Calculated properties

| Compound | System | Functional | Remark | Result |
|---|---|---|---|---|
| 4.9 nm⁻² single-silanol α-cristobalite SiO2(101) modified by 2.5 nm⁻² HCl | recoil ejection of H3O from the surface, kick along the outward normal to the group H3O as a whole, which has no covalent bonds to the surface and whose O lies 0.99 Å below the highest atom, 1.63 nm² cell at 0 K, one trajectory after a recoil of 1.678 eV, the departing fragment being the kicked atoms with any ligands that hung on them, less any that have broken away | r²SCAN molecular dynamics | may be off, as the trajectory didn't conserve energy well | μ of the departing fragment within its integration spheres at 13.3 fs 0.00 μB; μ of the departing fragment within its integration spheres at 26.8 fs 0.00 μB; μ of the departing fragment within its integration spheres at 40.48 fs 0.00 μB; μ of the departing fragment within its integration spheres at 57.08 fs 0.00 μB; μ of the departing fragment within its integration spheres at 76.22 fs 0.00 μB; μ of the departing fragment within its integration spheres at 96.54 fs 0.00 μB |
| reconstructed, initially unterminated m-HfO2(001) with 2 F substituting for each O (0.9 per nm²) | recoil ejection of Hf from the surface, kick along the outward normal to the Hf atom, which has 5 Hf-O and 1 Hf-F bonds to the surface and lies 1.20 Å below the highest atom, 1.06 nm² cell at 0 K, one trajectory after a recoil of 18.36 eV, the departing fragment being the kicked atoms with any ligands that hung on them, less any that have broken away | r²SCAN molecular dynamics | - | μ of the departing fragment within its integration spheres at 115.26 fs 0.00 μB; μ of the departing fragment within its integration spheres at 145.26 fs 0.00 μB; μ of the departing fragment within its integration spheres at 180.13 fs 0.00 μB; μ of the departing fragment within its integration spheres at 219.9 fs 0.02 μB |